DFT results

According to r²SCAN, tetragonal ZrVAl (space group P4mm) has a ħω_p (intraband, unscreened) of 2.87 eV, a smallest principal value of unscreened ħω_p of 1.62 eV, a lowest plasmon excitation energy of 17.26 eV, an αs (opaque sample) of 42 %, a fraction of daylight transmitted by a 10-nm-thick film of 20 % and a spectral width of the indefinite-permittivity range of 0.00 eV. At the r2SCAN+rVV10 level, cubic CdSnBi2 (space group Fm-3m) shows a ħω_p (intraband, unscreened) of 8.01 eV, a lowest plasmon excitation energy of 11.56 eV, a plasmonic quality factor −ε1/ε2 at 633 nm of 0.18, an αs (opaque sample) of 22 %, a fraction of daylight transmitted by a 10-nm-thick film of 8 % and a mean interband ε″ (800–2500 nm) of 47. At the r²SCAN level, trigonal Ca3Au2Bi (space group P-3m1) shows a ħω_p (intraband, unscreened) of 2.56 eV, a smallest principal value of unscreened ħω_p of 1.98 eV, a lowest plasmon excitation energy of 10.83 eV, a plasmonic quality factor −ε1/ε2 at 633 nm of 0.30, an αs (opaque sample) of 45 % and a fraction of daylight transmitted by a 10-nm-thick film of 33 %. According to r²SCAN, Sc2RhPt (space group P4/mmm) has a ħω_p (intraband, unscreened) of 5.98 eV, a smallest principal value of unscreened ħω_p of 5.48 eV, a lowest plasmon excitation energy of 11.58 eV, a plasmonic quality factor −ε1/ε2 at 633 nm of 0.85, an αs (opaque sample) of 37 % and a fraction of daylight transmitted by a 10-nm-thick film of 52 %. At the r²SCAN level, monoclinic YMg3Ru (space group P21/m) shows a ħω_p (intraband, unscreened) of 3.36 eV, a smallest principal value of unscreened ħω_p of 2.95 eV, a lowest plasmon excitation energy of 9.89 eV, a plasmonic quality factor −ε1/ε2 at 633 nm of 0.34, an αs (opaque sample) of 35 % and a fraction of daylight transmitted by a 10-nm-thick film of 27 %. According to r²SCAN, Zr2Pd9Zn (space group P4/mmm) has a ħω_p (intraband, unscreened) of 3.61 eV, a smallest principal value of unscreened ħω_p of 2.51 eV, a lowest plasmon excitation energy of 9.25 eV, an αs (opaque sample) of 44 %, a fraction of daylight transmitted by a 10-nm-thick film of 10 % and a spectral width of the indefinite-permittivity range of 0.00 eV. According to r²SCAN, tetragonal Ti3Ir2Zn (space group P4/mmm) has a ħω_p (intraband, unscreened) of 4.69 eV, a smallest principal value of unscreened ħω_p of 3.09 eV, a lowest plasmon excitation energy of 13.76 eV, an αs (opaque sample) of 42 %, a fraction of daylight transmitted by a 10-nm-thick film of 27 % and a spectral width of the indefinite-permittivity range of 0.00 eV. According to r²SCAN, tetragonal Mg2Au2Sb (space group P4/mbm) has a ħω_p (intraband, unscreened) of 6.91 eV, a smallest principal value of unscreened ħω_p of 5.98 eV, a lowest plasmon excitation energy of 10.20 eV, a plasmonic quality factor −ε1/ε2 at 633 nm of 0.53, an αs (opaque sample) of 23 % and a fraction of daylight transmitted by a 10-nm-thick film of 15 %. At the r²SCAN level, orthorhombic CoPdRhS4 (space group Imma) shows a ħω_p (intraband, unscreened) of 2.49 eV, a smallest principal value of unscreened ħω_p of 2.03 eV, a lowest plasmon excitation energy of 21.57 eV, an αs (opaque sample) of 54 %, a fraction of daylight transmitted by a 10-nm-thick film of 28 % and a spectral width of the indefinite-permittivity range of 0.00 eV. According to r²SCAN, Ti6InGa (space group P-6m2) has a ħω_p (intraband, unscreened) of 1.86 eV, a smallest principal value of unscreened ħω_p of 1.73 eV, a lowest plasmon excitation energy of 14.74 eV, an αs (opaque sample) of 42 %, a fraction of daylight transmitted by a 10-nm-thick film of 23 % and a spectral width of the indefinite-permittivity range of 0.00 eV. At the r²SCAN level, tetragonal Ti2WIn (space group P4/mmm) shows a ħω_p (intraband, unscreened) of 3.75 eV, a smallest principal value of unscreened ħω_p of 3.46 eV, a lowest plasmon excitation energy of 15.28 eV, an αs (opaque sample) of 47 %, a fraction of daylight transmitted by a 10-nm-thick film of 17 % and a spectral width of the indefinite-permittivity range of 0.00 eV. At the r²SCAN level, Y8PtSe3S4 (space group R-3m) shows a ħω_p (intraband, unscreened) of 2.67 eV, a smallest principal value of unscreened ħω_p of 2.27 eV, a lowest plasmon excitation energy of 16.86 eV, a plasmonic quality factor −ε1/ε2 at 633 nm of 0.32, an αs (opaque sample) of 49 % and a fraction of daylight transmitted by a 10-nm-thick film of 54 %.